Crystal & System & Theory & Remark & Initial-state O 1s binding energy relative to the average for oxygen in the defect-free film [eV] & O 1s binding energy shift without final-state effects, relative to the same atom in the absence of the defect [eV] \\
\hline
amorphous InGaZnO4 of low density (4.75 g/cm³) & O atom (of a hydroxyl; neighbours Ga at 1.94 Å (which has 4 O), Zn at 2.07 Å (4 O), Zn at 2.44 Å (5 O); H at 0.990 Å; 0.99 Å from the defect) at interstitial H (charge -1; as a hydroxyl; nearest metals Ga at 2.4 Å, Ga at 2.5 Å, Zn at 2.5 Å, Zn at 3.2 Å and In at 3.4 Å) & DFT (r2SCAN) & not checked against measurements; a learned potential made the glass; metals trap two of the electrons, and in HSE06 such forms are almost never as stable as charge +1; includes a lasting rearrangement of the glass; without the cell's charged background, about 0.2 eV higher per unit of positive charge; with the core hole its sign may differ & 1.11 & 1.62 \\